Within r2SCAN meta-GGA, the (10-10) surface of Y3PSe2 (P-3m1) (13.8 Å film) is found to have a mean distance to the nearest neighbour of 2.777 Å, a distance between the film's outermost nuclei of 12.85 Å and a shortest distance between two atoms of 2.714 Å.
The (100) surface of BaLaFeO4 (I4mm) (7.5 Å film) was studied in r2SCAN meta-GGA, where its mean distance to the nearest neighbour equals 2.117 Å, its distance between the film's outermost nuclei equals 6.336 Å and its shortest distance between two atoms equals 1.876 Å.
The (110) surface of Co4Pt5Ni (P4/mmm) (5.7 Å film) was studied in r2SCAN meta-GGA, where its mean distance to the nearest neighbour equals 2.613 Å, its distance between the film's outermost nuclei equals 3.808 Å and its shortest distance between two atoms equals 2.565 Å.
Within r2SCAN meta-GGA, the (10-10) surface of Pd3Ni3Ge2Si (P-62m) (21.5 Å film) is found to have a mean distance to the nearest neighbour of 2.369 Å, a distance between the film's outermost nuclei of 19.97 Å and a shortest distance between two atoms of 2.284 Å.
Within r2SCAN meta-GGA, the (010) surface of LaCoAl (P2_1/c) (8.8 Å film) is found to have a mean distance to the nearest neighbour of 2.364 Å, a distance between the film's outermost nuclei of 7.490 Å and a shortest distance between two atoms of 2.281 Å.
The (100) surface of Sr2Ca2Bi2S (I4/mmm) (12.9 Å film) was studied in r2SCAN meta-GGA, where its mean distance to the nearest neighbour equals 2.933 Å, its distance between the film's outermost nuclei equals 10.97 Å and its shortest distance between two atoms equals 2.613 Å.
A sheet of MnTe2 (P-3m1) (1 layer) was studied in rVV10, where its mean distance to the nearest neighbour equals 2.697 Å, its height between the outermost atoms equals 3.186 Å and its lattice constant a equals 3.770 Å.
The (11-20) surface of YHf2N3 (P-3m1) (8.1 Å film) was studied in r2SCAN meta-GGA, where its mean distance to the nearest neighbour equals 2.174 Å, its distance between the film's outermost nuclei equals 7.240 Å and its shortest distance between two atoms equals 2.064 Å.
The (001) surface of V4CuTe8 (F-43m) (5.4 Å film) was studied in r2SCAN meta-GGA, where its mean distance to the nearest neighbour equals 2.597 Å, its distance between the film's outermost nuclei equals 3.260 Å and its shortest distance between two atoms equals 2.592 Å.
Within r2SCAN meta-GGA, the (11-20) surface of MgSc4C2S (P-6m2) (6.7 Å film) is found to have a mean distance to the nearest neighbour of 2.299 Å, a distance between the film's outermost nuclei of 5.693 Å and a shortest distance between two atoms of 2.101 Å.
The (10-11) surface of RhPd4 (R-3m) (9.4 Å film) was studied in r2SCAN meta-GGA, where its mean distance to the nearest neighbour equals 2.670 Å, its distance between the film's outermost nuclei equals 8.772 Å and its shortest distance between two atoms equals 2.619 Å.
Within HSE06 hybrid DFT, the (11-20) surface of RbTlS (P3m1) (4.3 Å film) is found to have a mean distance to the nearest neighbour of 2.812 Å, a distance between the film's outermost nuclei of 2.776 Å and a shortest distance between two atoms of 2.664 Å.
Within r2SCAN meta-GGA, the (100) surface of BaZn2AlSn (I4mm) (9.2 Å film) is found to have a mean distance to the nearest neighbour of 2.816 Å, a distance between the film's outermost nuclei of 7.209 Å and a shortest distance between two atoms of 2.567 Å.
Within r2SCAN+D3(BJ), an atomically thin sheet of Sc2PTe2 (R-3m) (2 layers) is found to have a mean distance to the nearest neighbour of 2.754 Å, a height between the outermost atoms of 16.96 Å and a mean spacing of the layers of 10.11 Å.
Within r2SCAN meta-GGA, the (001) surface of MoAl (Fd-3m) (6.2 Å film) is found to have a mean distance to the nearest neighbour of 2.611 Å, a distance between the film's outermost nuclei of 4.720 Å and a shortest distance between two atoms of 2.573 Å.
The (010) surface of PbSnS2 (C2/m) (6.2 Å film) was studied in r2SCAN meta-GGA, where its mean distance to the nearest neighbour equals 2.584 Å, its distance between the film's outermost nuclei equals 4.909 Å and its shortest distance between two atoms equals 2.478 Å.
Within r2SCAN meta-GGA, the (100) surface of TaNbC2 (P4/nmm) (7.9 Å film) is found to have a mean distance to the nearest neighbour of 2.141 Å, a distance between the film's outermost nuclei of 6.343 Å and a shortest distance between two atoms of 2.084 Å.
The (100) surface of VNiSi (Pnma) (14.8 Å film) was studied in DFT (PBEsol), where its mean distance to the nearest neighbour equals 2.316 Å, its distance between the film's outermost nuclei equals 14.50 Å and its shortest distance between two atoms equals 2.211 Å.
The (110) surface of HfZrBi (I4mm) (7.9 Å film) was studied in r2SCAN meta-GGA, where its mean distance to the nearest neighbour equals 3.039 Å, its distance between the film's outermost nuclei equals 6.006 Å and its shortest distance between two atoms equals 2.981 Å.
Within r2SCAN meta-GGA, the (100) surface of La2Y2Ge2O (I4/mmm) (9.1 Å film) is found to have a mean distance to the nearest neighbour of 2.680 Å, a distance between the film's outermost nuclei of 8.024 Å and a shortest distance between two atoms of 2.209 Å.
Within DFT (PBEsol), the (100) surface of CeCuOS (P4/nmm) (7.7 Å film) is found to have a mean distance to the nearest neighbour of 2.235 Å, a distance between the film's outermost nuclei of 5.933 Å and a shortest distance between two atoms of 2.213 Å.
Within r2SCAN meta-GGA, the (010) surface of Hf2CuGe2 (C2/m) (7.6 Å film) is found to have a mean distance to the nearest neighbour of 2.525 Å, a distance between the film's outermost nuclei of 6.131 Å and a shortest distance between two atoms of 2.294 Å.
The (110) surface of HfZr5Ru4 (P4/mmm) (4.6 Å film) was studied in r2SCAN meta-GGA, where its mean distance to the nearest neighbour equals 2.635 Å, its distance between the film's outermost nuclei equals 2.309 Å and its shortest distance between two atoms equals 2.559 Å.
Within DFT (PBEsol), a slab cut parallel to the (100) plane of AgIn (about 13 Å thick (on the ordered crystal's own axes), with Bi for the outermost In) is found to have a mean distance to the nearest neighbour of 2.836 Å, a height between the outermost atoms of 11.93 Å and a distance from a replaced site to the nearest atom of the rest of the film of 2.919 Å.
Within DFT (PBEsol), a slab cut parallel to the (110) plane of FeP4 (about 9 Å thick, with As for the outermost P) is found to have a mean distance to the nearest neighbour of 2.188 Å, a height between the outermost atoms of 8.243 Å and a distance from a replaced site to the nearest atom of the rest of the film of 2.269 Å.
The (10-10) surface of SrAgCu2Sb2 (P-3m1) (11.4 Å film) was studied in r2SCAN meta-GGA, where its mean distance to the nearest neighbour equals 2.681 Å, its distance between the film's outermost nuclei equals 10.83 Å and its shortest distance between two atoms equals 2.434 Å.
The (110) surface of Ir2CoPt (P4mm) (5.7 Å film) was studied in DFT (PBEsol), where its mean distance to the nearest neighbour equals 2.549 Å, its distance between the film's outermost nuclei equals 3.777 Å and its shortest distance between two atoms equals 2.461 Å.
The (0001) surface of ZrTi2Ni9 (R-3m) (18.7 Å film) was studied in r2SCAN meta-GGA, where its mean distance to the nearest neighbour equals 2.496 Å, its distance between the film's outermost nuclei equals 16.69 Å and its shortest distance between two atoms equals 2.435 Å.
The (100) surface of Pt8Al (I4/mmm) (4.1 Å film) was studied in r2SCAN meta-GGA, where its mean distance to the nearest neighbour equals 2.651 Å, its distance between the film's outermost nuclei equals 2.655 Å and its shortest distance between two atoms equals 2.597 Å.
Within HSE06 hybrid DFT, the (11-20) surface of CsCaInBr6 (P312) (7.2 Å film) is found to have a mean distance to the nearest neighbour of 2.728 Å, a distance between the film's outermost nuclei of 6.989 Å and a shortest distance between two atoms of 2.503 Å.
A slab cut parallel to the (001) plane of LaIrGe (about 10 Å thick (on the ordered crystal's own axes), with Y for the outermost La) was studied in DFT (PBEsol), where its mean distance to the nearest neighbour equals 2.530 Å, its height between the outermost atoms equals 8.294 Å and its distance from a replaced site to the nearest atom of the rest of the film equals 2.757 Å.
Within r2SCAN meta-GGA, the (101) surface of Ir4CuAl5 (P4/mmm) (8.8 Å film) is found to have a mean distance to the nearest neighbour of 2.493 Å, a distance between the film's outermost nuclei of 8.089 Å and a shortest distance between two atoms of 2.431 Å.